DFT results

[r2SCAN + spin-orbit coupling] strontium aluminum germanide SrAl2Ge2 (space group P-3m1, trigonal), holes (remark: The undoped crystal's own electrons and holes change the coefficient by 10 μV/K or more up to 10²⁰ per cm³ at 300 K, up to 10²⁰ at 600 K and up to 10²⁰ at 900 K, and the second set's often at heavier doping and lower temperature too. Those values, of which some even have their sign reversed, hang on the overlap, and on giving electrons and holes the same relaxation time. r2SCAN can close a real gap. HSE06 gives these bands no gap): thermoelectric power at 900 K and a carrier density of 1e+18 cm⁻³ = -78 uV/K, thermoelectric power at 900 K and a carrier density of 1e+19 cm⁻³ = -75 uV/K, thermoelectric power at 900 K and a carrier density of 1e+20 cm⁻³ = -41 uV/K, thermoelectric power at 900 K and a carrier density of 1e+21 cm⁻³ = 78 uV/K
[r2SCAN+U] holmium iron oxide HoFeO3 (space group Pnma, orthorhombic): rms displacement u_rms of O along [100] at T = 298 K = 0.072 Å, RMS atomic displacement (O, b axis, 298 K) = 0.078 Å, rms displacement of O along c at 298 K = 0.074 Å
[r2SCAN and r2SCAN+rVV10] K2Pd3Se4 (space group Fddd): largest ωLO among the polar modes = 255 cm⁻¹
[r2SCAN] malayaite (CaSnSiO5): formation energy per atom = -2.75 eV/atom